{"compound": "low-density a-InGaZnO4 (ρ = 5.53 g/cm³)", "system": "O atom (bonded to 1 In, 1 Ga and 1 Zn; 2.67 Å from the defect) at an O vacancy (charge +2; the missing O was bonded to 1 In and 2 Ga; nearest metals In at 2.1 Å, Ga at 2.6 Å, Ga at 2.6 Å, In at 3.3 Å and Zn at 3.4 Å)", "method": "HSE06 on r2SCAN geometries", "remark": "such values missed their lab check; a learned potential made the glass", "¹⁷O QCC (C_Q) [MHz]": 5.34}
{"compound": "AlMe3 adsorbed on amorphous SiO2 with 2.1 OSiMe3 and 2.1 OH per nm²", "system": "molecularly adsorbed at 0.69 per nm²", "method": "ωB97M-V//r2SCAN+rVV10", "remark": "not checked against measurements; distant slab atoms move, so it may depend on the cell's size; one small patch, and a learned potential made the glass; counts from the monomer, though the vapour can be largely dimers; the surface is metastable, as it has a lower form", "binding energy to the surface (negative if bound) [eV]": -1.16}